Crystal & Space group & Case & Method & Remark & Hf-177 isotropic HFCC [MHz] & Axial part (A∥ − A_iso)/2 of the ¹⁷⁷Hf hyperfine tensor [MHz] \\
\hline
monoclinic HfO2 & P21/c & Lu on Hf's site next to Nb on Hf's site, charge -1, spin 1/2, about C1 symmetry, nucleus: Hf with 7 O at 2.01 to 2.27 Å, 3.4 Å from the atom with the most spin & HSE06 hybrid DFT & hardly checked against measurements for such a metal; the isotropic part lacks core polarization & 6.13 & 0.52 \\